Formula; System; Method; Remark; Result
the aqueous cleavage of the Al-N bond of AlCl2(H2O)-NH2 (a cluster model of AlN) by H3PO4; 3 further explicit waters, etchant at 1 mol/L, a path on which the metal first binds the new group; B3LYP-D4/C-PCM; "this method missed its lab check; the metal has fewer neighbors than in many solids, so may react far more easily than its film; the metal may hold too few waters; ωB97M-V's barriers on metals are below measured ones"; Gibbs free energy increase at 25 °C between the two points that define the ωB97M-V barrier 62.0 kJ mol⁻¹
diffusion of the Co self-interstitial along the coincidence interface of B20 CoSi(001) with Ta-terminated WC-type TaN(0001); near-coincidence 8:21 cell, rotated through 0°, TaN layer under -0.5% and -1.5% in-plane strain; RPBE; "the same calculation in r2SCAN missed its lab check; an idealized interface; the defect's lowest form includes an antisite, and might come apart; not relaxed in its magnetic state; the interface was relaxed in a higher electronic state"; "migration barrier Em, [100] direction 1.91 eV; migration barrier Em, [010] direction 1.91 eV; excess migration barrier over bulk for the easiest direction 0.69 eV; migration barrier in the easiest direction minus the bulk's, plus the segregation energy -2.28 eV"
amorphous In-Ga-O with In:Ga = 1:1; "Ga atom (bonded to 4 O; 2.54 Å from the defect) at an O vacancy with one H 3.3 Å away (charge -1; as H on metal; the missing O was bonded to 1 In and 2 Ga; the metals nearest to the vacant site are In at 1.5 Å, Ga at 1.7 Å, Ga at 2.7 Å, Ga at 3.5 Å and In at 3.7 Å)"; r²SCAN; "such values missed their lab check; a learned potential made the glass; metals trap two of the electrons, and in HSE06 such forms are almost never as stable as charge +1"; "C_Q(⁷¹Ga) 22.1 MHz; EFG asymmetry parameter η 0.72"
interstitial O near the interface of amorphous Al2O3 on amorphous InGaZn4O7; 0.1 Å into the amorphous Al2O3 from interface 1, bonded to 2 O at charge +2, bonded to 2 Al + 3 Zn at charge -2; TASK; "one site in one model; a metastable level in HSE06; the glass itself may hold the carrier; not converged with the cell's size; its depth differs with its charge; the same calculation in HSE06 missed its lab check"; Et − Ev (+2/+1), a-InGaZn4O7 0.32 eV